Crystal; Space group; System; Method; Remark; Result
In-Ga-Zn oxide (amorphous, 3:2:1 metal atomic ratio); -; "O atom (neighbours In at 2.06 Å (which has 5 O), In at 2.07 Å (5 O), In at 2.08 Å (6 O); 2.41 Å from the defect) at an O vacancy (charge +2; the missing O was bonded to 4 In; nearest metals In at 2.4 Å, In at 2.4 Å, In at 2.6 Å, In at 2.7 Å and Ga at 3.3 Å), broadened by 1 eV, energy scale aligned to the experimental peak of ZnO"; r2SCAN with half a core hole; "not checked against measurements; a learned potential made the glass; includes a lasting rearrangement of the glass"; "peak absorption cross section at the oxygen K edge (1st peak out of 3) 1.08 Mb; O K-edge absorption cross section at the 2nd of 3 peaks 0.90 Mb; oxygen K-edge X-ray absorption cross section at peak 3 of 3 1.05 Mb"
h-BN-like bulk GaN (layers kept flat) with 18.8% of the cations replaced by Ca and 6.25% of the N atoms removed for charge compensation; -; zero external stress, random alloy modelled by one Ga39Ca9N45 SQS; PBEsol; not checked against measurements; "unit-cell edge length a 3.410 Å; lattice parameter c 4.737 Å"
amorphous InZnO_x (In/Zn = 1/5); -; "O atom (bonded to 1 In and 3 Zn; 3.01 Å from the defect) at an O vacancy (charge +2; the missing O was bonded to 4 Zn; nearest metals Zn at 1.7 Å, Zn at 2.4 Å, Zn at 2.7 Å, Zn at 2.9 Å and In at 3.1 Å)"; HSE06 on r2SCAN geometries; "such values missed their lab check; a learned potential made the glass; includes a lasting rearrangement of the glass; the sign means little, as η is near 1"; C_Q(¹⁷O) -2.94 MHz
low quartz (silica); -; Na–Mg defect pair (Na(i)–Mg(Si)), charge 0, spin 1/2, about C1 symmetry, nucleus: O with 2 Si at 1.62 Å, 2.6 Å from the atom with the most spin; DD-PBE0 on HSE06 geometries; -; "isotropic ¹⁷O HFCC -9.50 MHz; ¹⁷O anisotropic hfi parameter (A∥ − a)/2 -4.94 MHz; nuclear quadrupole coupling constant of ¹⁷O -5.43 MHz; ∫(ρ↑ − ρ↓) dV over the atom's Voronoi cell 0.025 electrons"
gallium nitride (GaN); -; Zn–Mg defect pair (ZnGa–MgGa), charge -1, spin 1/2, about C1 symmetry, nucleus: Zn with 4 N at 1.99 to 2.06 Å, part of the defect, 2.06 Å from the atom with the most spin; r2SCAN on HSE06 geometries; -; "⁶⁷Zn electric quadrupole coupling e²qQ/h 24.7 MHz; ∫(ρ↑ − ρ↓) dV over the atom's Voronoi cell 0.046 electrons"
CoCl2(10-14) with one added CoCl2 unit; -; reaction Co* + Cl* + C2H6(g) → Co(C2H5)* + HCl(g) at the added Co atom (originally bonded to 4 Cl), surface area of 1.49 nm² per cell; RPBE//r2SCAN+rVV10; "not checked against measurements; another spin state is close in energy; its electronic state is in doubt"; energy change on ligand uptake 1.39 eV
amorphous In-Zn oxide (In:Zn = 1:3); -; "O atom (bonded to 2 In and 2 Zn; 3.85 Å from the defect) at interstitial H (charge +1; as a hydroxyl; nearest metals Zn at 2.2 Å, Zn at 2.5 Å, In at 2.7 Å, In at 2.8 Å and Zn at 2.8 Å)"; r²SCAN; "not checked against measurements; a learned potential made the glass; without the cell's charged background, about 0.2 eV higher per unit of positive charge; with the core hole its sign may differ"; "initial-state oxygen 1s core-electron binding energy minus its mean value in the film without defects 0.38 eV; ΔE_B(O 1s, initial state) with respect to the same site in the defect-free cell 0.23 eV"
the reaction cyclo[C(CH3)CH2CH2CH2CH2]* → cyclo[C(CH3)CH2CH2CH2CH]* + H* on Si-terminated HfSi(210) (axes b < c < a); -; -; rev-vdW-DF2; not checked against measurements; ΔE_rxn (species adsorbed separately) -0.01 eV
reaction TiCpCl3* → TiCpCl2* + Cl* on Al-terminated Al3Ti(110) precovered with 7.1 CH3 per nm²; -; in-plane cell area 1.4 nm²; RPBE//rev-vdW-DF2; "the layer has a lower arrangement that the search missed; the saddle has no imaginary mode on a rigid slab; the program warned about an electronic state; the search may have missed a lower arrangement of the layer; the layer is metastable"; transition-state level on the energy profile, with the gas-phase reactant as zero 1.76 eV
amorphous Ga-Zn oxide (Ga:Zn = 1:2); -; Zn atom (bonded to 4 O at 1.94 to 2.05 Å), defect-free, quenched sample 7; HSE06 on r2SCAN geometries; "such values missed their lab check; a learned potential made the glass"; zinc-67 quadrupolar coupling C_Q -17.2 MHz
gaseous MoCl5(SH); -; name: pentachloro(sulfanyl)molybdenum; CCSD(T)//ωB97X-D3(BJ); not checked against measurements; "vertical IP 10.22 eV; adiabatic ionization energy (rearranged cation) 8.05 eV; vertical electron affinity EA_v 4.06 eV; EA_ad 4.52 eV"
CH3 adsorbed on Si-terminated MnP-type RhSi(011) (axes b < a < c) precovered with 4.4 CH2CHCH2 per nm²; -; in-plane cell area 1.58 nm²; rev-vdW-DF2; "this method missed its lab check on clean surfaces; the layer rearranges into a higher form than its reference, and a lower one may exist"; "adsorption energy, with more negative values meaning stronger binding -1.95 eV; change in adsorption energy relative to the clean surface (positive = weaker binding) 0.68 eV"
β-silicon nitride; -; Hf–C defect pair (HfSi–CSi), charge -3, spin 1/2, about C1 symmetry, nucleus: Si with 4 N at 1.70 to 1.74 Å, 2.6 Å from the atom with the most spin; r2SCAN on HSE06 geometries; -; ∫(ρ↑ − ρ↓) dV over the atom's Voronoi cell 0.021 electrons
second transition state in the aqueous cleavage of the Si-O bond of Si(CH3)(OH)2-OSiH3 (a cluster model of a low-k organosilicate) by water (helped by acetic acid); -; "3 further explicit waters, etchant at 1 mol/L, associative path; at this point: Si-O breaks and 2 H transfers"; B3LYP-D4/C-PCM; -; "Si–O(leaving group) distance 1.937 Å; imaginary frequency (absolute value) 391 1/cm"
interstitial fluorine near the interface between amorphous HfO2 and the underlying amorphous InGaZn4O7; -; 6.1 Å into the amorphous InGaZn4O7 from interface 1, bonded to 1 In + 1 Zn at charge -1; r²SCAN; "one site in one model; shallow levels aren't counted"; stable charge state across the a-InGaZn4O7 band gap -1 e
pristine MgO(100); -; one impact of a neutral 25 eV H atom, incident along the normal, on a line that passes 1.09 Å from O at the top and 1.11 Å from Mg at the top, slab at 0 K, at the moment of the greatest force on the projectile; r2SCAN molecular dynamics; "the slab is thin for this impact; one trajectory, not a mean"; projectile depth d below the host's uppermost atom (d < 0 above it) 4.56 Å
aluminum nitride (AlN); -; interstitial B (B(i)), defect charge of +1; PBEsol (partly with r2SCAN force constants) + T-matrix; "not checked against measurements; the defect's scattering is probably a little low; a charged defect's resonance can depend on the cell's size"; lowest phonon resonance frequency (sharp or broad resonance) in the scattering phase shifts 5.0 THz
Ir; Fm-3m; solute Ru on the (111) surface, unreconstructed, with the B step (close-packed, with a triangular microfacet), on the vicinal (332) surface with terraces 12.5 Å wide, one Ru per 8.1 Å of step, with Ru as an adatom on the terrace, in an hcp hollow; PBEsol; -; "Δz above the unrelaxed top layer of the terrace 1.64 Å; minimum Ru-Ir distance 2.38 Å"
hexagonal molybdenum monocarbide (MoC); P-6m2, No. 187; vacancy-mediated Ga diffusion, at a Mo lattice site with a paired Mo vacancy, rich limits bounded by the pure elements or by spontaneously forming vacancies, no competing compounds included; PBEsol on r2SCAN geometries; "the same calculation in r2SCAN missed its lab check; diffusion in real samples may be far faster"; "diffusion activation energy at the equilibrium vacancy concentration under Mo-rich conditions 8.70 eV; diffusion activation energy at the equilibrium vacancy concentration under C-rich conditions 8.25 eV"
bare Pt(111) substrate; -; ordered monolayer of the amine C18H39N (R-NH2 → RNH2*, R = octadecyl), areal density 5 nm⁻², 1-molecule supercell; rev-vdW-DF2; "this kind of calculation missed its lab check; such tilts were far too large"; chain tilt with respect to the substrate normal 33 °
amorphous-phase In2O3; -; 72 In atoms, non-defective cell, melt-quench realization 6; r²SCAN; "such values missed their lab check, which had only other elements; a learned potential made the glass"; "absolute indium-115 quadrupolar coupling C_Q averaged over all indium atoms 191 MHz; average magnitude of C_Q(¹¹⁵In) for the 3 In atoms bonded to 4 O 231 MHz; average magnitude of C_Q(¹¹⁵In) for the 25 In atoms bonded to 5 O 206 MHz; average magnitude of C_Q(¹¹⁵In) for the 43 In atoms bonded to 6 O 181 MHz"
cubic indium phosphide (InP); F-43m, No. 216; struck P lattice atom, primary knock-on atom with 4 bonds to In, given 17.2 eV of kinetic energy roughly 3° from [110], 33° from head-on with a bonded neighbor, aimed 0.2 Å wide of the P atom 4.2 Å ahead, one 144-atom simulation at 0 K; HSE06 on r2SCAN geometries; not checked against measurements; stored energy of the relaxed damage 5.52 eV
aqueous conversion of [RuO(OH)4] and C4H6O6 into [RuO2(C4H4O6)(H2O)] with elimination of 2 H2O; -; ligand, in any protonation state: L-tartrate; PBE0-D3(BJ)/SMD//B3LYP-D4 with 12 explicit outer waters; "not checked against measurements, and ωB97M-V/SMD's mean absolute error on binding constants is 2.5 log units; a structure keeps a stray imaginary mode"; log K value for the reaction at 25 °C 6.4
tetragonal SrTiO3; I4/mcm; Mo on Ti's site, charge +1, spin 1/2, about C1 symmetry, nucleus: O with 1 Ti at 1.93 Å, 1 Mo at 2.00 Å and 2 Sr at 2.70 to 2.76 Å, 2.0 Å from the atom with the most spin; DD-PBE0 on HSE06 geometries; some of the distortion may be the host's own; "isotropic ¹⁷O HFCC 1.21 MHz; ¹⁷O anisotropic hfi parameter (A∥ − a)/2 -5.50 MHz; nuclear quadrupole coupling constant of ¹⁷O -1.78 MHz; ∫(ρ↑ − ρ↓) dV over the atom's Voronoi cell 0.043 electrons"
bilayer of α-In2Se3-type Ga2Te3 (fourfold side down) sliding from AbBcA BcCaB to AbBcA CaAbC stacking; -; bottom-up stacking notation, uppercase anions; LDA; "not checked against measurements; rough, as the gap is nearly or fully closed; a layer's own planes slip at some shifts, so it may keep its form only by symmetry"; "shift in the vacuum electrostatic potential step, Δ(V_above − V_below) 68.0 mV; magnitude of ΔP_2D/2 on switching (out-of-plane dipole per unit area) 0.301 pC/m"
α-aluminum oxide; -; H–Ga defect pair (H(i)–Ga(Al)), M_tot = 1 μ_B at q = -2, M_tot = 0 μ_B at q = -3, metastable state at q = -3; DD-r2SCAN; "the pair isn't bound at some charges; such values missed their lab check"; "relaxation energy in charge state -2, from the equilibrium geometry of charge state -3 1.59 eV; S_HR in charge state -2, from the geometry of charge state -3 23; effective harmonic phonon energy of the q = -2 potential energy curve in the -2/-3 configuration coordinate diagram 61 meV; relaxation energy in charge state -3, from the equilibrium geometry of charge state -2 1.51 eV; S_HR in charge state -3, from the geometry of charge state -2 23; effective harmonic phonon energy of the q = -3 potential energy curve in the -2/-3 configuration coordinate diagram 58 meV"
shorted capacitor of wurtzite Al0.67Sc0.33N (0001) on Al(111) and under Ru(0001); -; 8 cation planes thick, ordered alloy with zigzag chains of the rarer cation, fcc Al and hcp Ru strained to fit the film, abrupt single-domain model, polarized toward the top interface; PBEsol with a finer k-mesh on r2SCAN+rVV10 geometries; "the same calculation in HSE06 missed its lab check; an electrode reconstructed"; "electron Schottky barrier height with polarization pointing away from the interface 0.87 eV; Φ_n (P pointing toward the interface) 1.53 eV; hole Schottky barrier height with polarization pointing away from the interface 2.09 eV; p-type Schottky barrier with polarisation pointing towards the interface 1.42 eV"
amorphous InZnO_x (In/Zn = 2/1); -; "O atom (bonded to 2 In and 2 Zn; 3.03 Å from the defect) at interstitial H (charge -1; as H on metal; nearest metals Zn at 1.6 Å, Zn at 2.2 Å, Zn at 2.7 Å, In at 2.8 Å and Zn at 3.0 Å)"; LAK on r2SCAN geometries; "such values missed their lab check; a learned potential made the glass; usually not the lowest form at this charge; includes a lasting rearrangement of the glass"; C_Q(¹⁷O) 3.24 MHz
single W adatom on the Ru(0001) surface alloy with 25 at.% Cu in the outermost layer; -; -; r2SCAN+rVV10; "this method missed its lab check on metal adatoms; the program warned about an electronic state; the slab's magnetism may be an artefact; the added element's arrangement is assumed"; E_b of the adatom relative to the free atom (negative = bound) -6.994 eV
HZO (HfZrO4); Pc, No. 7; vacancy–W defect pair (VO–WHf), polar orthorhombic phase, Hf and Zr in alternate (001) planes, charge +1, spin 1/2, on the O site with 2 Hf and 2 Zr at a mean 2.19 Å, about C1 symmetry, nucleus: Zr with 6 O at 2.03 to 2.34 Å, 3.35 Å from the atom with the most spin; r2SCAN on HSE06 geometries; "not checked against measurements; the sign means little, as η is near 1"; ⁹¹Zr quadrupole coupling constant C_Q -27.6 MHz
adsorbate-free W(110); -; "C atom (bonded to 2 H and 2 C; C-C 1.51 to 1.52 Å) of intact adsorbed BuNH2, adsorption density 0.88 nm⁻²"; PBEsol ΔSCF on r2SCAN+rVV10 geometries; not checked against measurements; core-level C 1s binding-energy shift (relative to C bonded to 2 H and 2 C in gaseous BuNH2, 1.52 and 1.53 Å from its heavy neighbours, after adding the adsorbate-free surface's work function) -0.67 eV
CoH(PF3)4* dissociation to Co(PF3)4* and H* on the Co/Si-terminated CoSi(100) surface at a preadsorbed N(CH3)2 coverage of 2.6 nm⁻²; -; in-plane cell area 1.56 nm²; optB88-vdW//rev-vdW-DF2; "the same calculation in rev-vdW-DF2 missed its lab check on clean surfaces' barriers; the clean surface's value is doubtful"; coverage-induced shift of the transition-state energy from its clean-surface value, both relative to the gas phase 0.22 eV